Crystal, System, Method, Remark, Result
"H⁻ formation from gaseous GeHBr by electron-induced ion-pair dissociation, leaving GeBr⁺", -, CCSD(T)//ωB97X-D3(BJ), not checked against measurements, thermochemical reaction threshold ΔE(0 K) 9.36 eV
H_O in a-InZnO (In:Zn = 1:5), mean over 5 sites with 1×In + 3×Zn around each, HSE06, a learned potential made the glass; not checked against measurements; in r2SCAN it would probably ionise first at some sites, "easiest single-hop barrier for conversion of metal-bound hydrogen to hydroxyl, charge state +1 1.35 eV"
polar orthorhombic (Pca21) Hf0.5Zr0.5O2 with Ga on 6.25% of the cation sites and compensating vacancies on 1.56% of the O sites, "(111) film at +2% biaxial strain, one quasi-random Hf15Zr15Ga2O63 cell, uniform polarization reversal with oxygen crossing the cation planes, through Pbcm", PBEsol, not checked against measurements, "ferroelectric switching barrier 159.2 meV per formula unit; total energy change on polarization reversal with the dopant configuration frozen 11.5 meV per formula unit; ½ΔP on switching, c-axis component 74.0 μC/cm²"
amorphous InGaZnO4 of low density (5.53 g/cm³), "O atom (bonded to 1 In, 2 Ga and 1 Zn; 3.83 Å from the defect) at interstitial H (charge +1; as a hydroxyl; nearest metals In at 2.6 Å, In at 2.6 Å, Zn at 2.8 Å, Ga at 3.0 Å and Ga at 3.0 Å)", LAK on r²SCAN geometries, such values missed their lab check; a learned potential made the glass, electric quadrupole coupling constant C_Q of the O-17 nucleus -1.10 MHz